Simulation summary

TaRh2B4 (space group Immm), uniaxial strain ε = +0.75% along [001] by r²SCAN+D3(BJ)+SOC -> theoretical electronic band gap 0.0 eV